At the r2SCAN meta-GGA level, an O atom (bonded to 1 In and 2 Ga; 2.80 Å from the defect) at interstitial H (charge +1; as a hydroxyl; nearest metals In at 2.6 Å, In at 2.6 Å, In at 2.7 Å, Ga at 2.8 Å and Ga at 2.8 Å) in low-density non-crystalline InGaZnO<sub>4</sub> (mass density 5.53 g/cm³) (remark: not checked against measurements; a learned potential made the glass; includes a lasting rearrangement of the glass; without the cell's charged background, about 0.2 eV higher per unit of positive charge; with the core hole its sign may differ) shows an O 1s XPS binding energy shift (initial-state approximation) referenced to the mean of all O sites in the defect-free film of 0.77 eV and an O 1s BE shift (initial state only, same atom, defective minus pristine) of 0.07 eV.